Simulation summary

According to MACE-MPA-0 (machine-learned potential), BeZnSnSiAs4 (I-4) has a Hill-averaged shear modulus GH of 31.65 GPa, a VRH-averaged elastic modulus E of 82.23 GPa, a stiffness matrix element C11 of 94.95 GPa, a stiffness matrix element C12 of 51.87 GPa, a stiffness matrix element C13 of 54.54 GPa and a stiffness matrix element C33 of 103.4 GPa.

According to GGA-PBEsol, tetragonal AuCuInGaSe4 (I-4) has a Hill-averaged shear modulus GH of 20.28 GPa, a VRH-averaged elastic modulus E of 55.14 GPa, a stiffness matrix element C11 of 83.34 GPa, a stiffness matrix element C12 of 58.02 GPa, a stiffness matrix element C13 of 55.97 GPa and a stiffness matrix element C33 of 80.90 GPa.

At the GGA-PBEsol level, SrCF (C2/m) shows a Hill-averaged shear modulus GH of 14.01 GPa, a VRH-averaged elastic modulus E of 38.81 GPa, a Poisson's ratio (Voigt–Reuss–Hill average) of 0.385, a polycrystalline P-wave velocity of 4.441 km/s and a S-wave velocity of the polycrystalline material of 1.919 km/s.

According to r²SCAN, zircon-type scandium orthovanadate (I41/amd) has a Hill-averaged shear modulus GH of 52.00 GPa, a VRH-averaged elastic modulus E of 141.1 GPa, a stiffness matrix element C11 of 279.1 GPa, a stiffness matrix element C12 of 83.74 GPa, a stiffness matrix element C13 of 109.7 GPa and a stiffness matrix element C33 of 316.5 GPa.

At the PET-MAD-S 1.6 (machine-learned potential) level, Zr2RuIn (P4/mmm) shows a Hill-averaged shear modulus GH of 32.24 GPa, a VRH-averaged elastic modulus E of 87.27 GPa, a stiffness matrix element C11 of 194.3 GPa, a stiffness matrix element C12 of 64.07 GPa, a stiffness matrix element C13 of 69.42 GPa and a stiffness matrix element C33 of 119.8 GPa.

According to MACE-MPA-0 (machine-learned potential), trigonal Ni2AlSi2 (P-3m1) has a Hill-averaged shear modulus GH of 62.49 GPa, a VRH-averaged elastic modulus E of 164.8 GPa, a stiffness matrix element C11 of 231.1 GPa, a stiffness matrix element C12 of 102.0 GPa, a stiffness matrix element C13 of 100.3 GPa and a stiffness matrix element C33 of 303.8 GPa.

At the GGA-PBEsol level, tetragonal Hf2Ir2BiSb (P-4m2) shows a Hill-averaged shear modulus GH of 67.38 GPa, a VRH-averaged elastic modulus E of 177.3 GPa, a stiffness matrix element C11 of 251.7 GPa, a stiffness matrix element C12 of 111.8 GPa and a stiffness matrix element C13 of 116.8 GPa.

At the GGA-PBEsol level, orthorhombic CdHg3ZnSe5 (Imm2) shows a Hill-averaged shear modulus GH of 16.30 GPa, a VRH-averaged elastic modulus E of 44.42 GPa, a Poisson's ratio (Voigt–Reuss–Hill average) of 0.363, a polycrystalline P-wave velocity of 3.253 km/s, a S-wave velocity of the polycrystalline material of 1.510 km/s and a Debye temperature (elastic) of 168.2 K.

According to Stillinger-Weber (force field), tetragonal Zn8SeTe7 (P-4m2) has a Hill-averaged shear modulus GH of 22.75 GPa, a VRH-averaged elastic modulus E of 60.32 GPa, a stiffness matrix element C11 of 94.05 GPa, a stiffness matrix element C12 of 37.17 GPa, a stiffness matrix element C13 of 44.38 GPa and a stiffness matrix element C33 of 79.52 GPa.

At the MACE-MPA-0 (machine-learned potential) level, tetragonal Mg2CdZnSe4 (P-4m2) shows a Hill-averaged shear modulus GH of 17.82 GPa, a VRH-averaged elastic modulus E of 47.38 GPa, a stiffness matrix element C11 of 76.14 GPa, a stiffness matrix element C12 of 23.04 GPa, a stiffness matrix element C13 of 39.44 GPa and a stiffness matrix element C33 of 60.08 GPa.

At the MACE-MPA-0 (machine-learned potential) level, triclinic KSeO4 (P-1) shows a Hill-averaged shear modulus GH of 8.36 GPa, a VRH-averaged elastic modulus E of 21.47 GPa, a highest zone-center phonon frequency of the computed cell of 838.8 cm-1, a Poisson's ratio (Voigt–Reuss–Hill average) of 0.283, a polycrystalline P-wave velocity of 3.176 km/s and a S-wave velocity of the polycrystalline material of 1.746 km/s.

At the PET-MAD-S 1.6 (machine-learned potential) level, rhombohedral HgGa4P4S (R3m) shows a Hill-averaged shear modulus GH of 42.43 GPa, a VRH-averaged elastic modulus E of 106.8 GPa, a stiffness matrix element C11 of 133.8 GPa, a stiffness matrix element C12 of 42.80 GPa, a stiffness matrix element C13 of 37.03 GPa and a stiffness matrix element C33 of 164.3 GPa.